DFT results

| crystal | case | functional | remark | length of the hop over the barrier [Å] | largest net move of an atom of the glass in the hop over the barrier [Å] | barrier of that single hop from its shallower side (at coarser settings) [eV] | barrier of that single hop from its deeper side (at coarser settings) [eV] |
|---|---|---|---|---|---|---|---|
| CaMgSi2O6 in non-crystalline form | one H2O molecule, at one cell's bottleneck, in a ring of 3 Ca, 1 Mg, 2 Si and 6 O atoms, centred 1.14 Å from the nearest atom of the undisturbed glass, closest contact H to O 1.37 Å | r2SCAN+rVV10 | a learned potential made the glass; bonds of the glass change; for the intact gas, which may also react with the glass; a lower path may be missing | 3.2 | 1.5 | 1.04 | 1.86 |